near-surface diffusion of H deeper into Si/Ti-terminated TiSi(210), axes b < c < a, 1.0 H atoms/nm², from its most stable site up to 2.15 Å deep to that 2.15 to 4.3 Å deep / r²SCAN+rVV10 on rescaled rev-vdW-DF2 geometries (remark: not checked against measurements) / overall barrier (without zero-point energy): 0.92 eV
a-SiO2 with 4.1 F/nm², etch step (*O)SiF3 + CF3(g) → *OCF3 + SiF3(g) (CF3• breaking the last Si-O back bond, from the O side; once the site has reacted with 1 HF), at a site where one Si atom starts bonded to F at 1.56, F at 1.56, F at 1.57, O at 1.60 Å, 1.45 nm² cell / RPBE//r²SCAN+rVV10 (remark: r2SCAN+rVV10 missed its lab check on barriers; includes a rearrangement after desorption; one patch of a glass that a learned potential made; one site of one small amorphous model; semilocal DFT tends to lower or remove radicals' barriers; the surface is metastable, as it has a lower form) / overall barrier (largest rise from any state to a later one, desorption included): 2.51 eV
N diffusion into the stepped Rh(211) surface, the most weakly bound atom of an adsorbed layer of 9.9 N atoms/nm² (7 per cell), with the others left on the surface, from its most stable site on the surface to that up to 2.15 Å deep / r²SCAN+rVV10 on rescaled rev-vdW-DF2 geometries (remark: not checked against measurements; the slab may have a lower magnetic state; metastable, as a structure with two adatoms bonded lies lower; a whole plane shifted sideways, so it may depend on the slab's size) / overall barrier (without zero-point energy): 0.90 eV
inward transport of N at the Si-terminated RhSi(011) surface (MnP structure type), axes b < a < c, the most weakly bound atom of an adsorbed layer of 5.1 N atoms/nm² (4 per cell), with the others left on the surface, from its most stable site on the surface to that up to 2.15 Å deep / rev-vdW-DF2 (remark: not checked against measurements; metastable, as a structure with another adatom moved lies lower; the saddle leads to a state with another adatom moved) / overall barrier (without zero-point energy): 1.62 eV / zero-point correction to the barrier: -0.03 eV / rate prefactor (300 °C): 5.7e+12 s⁻¹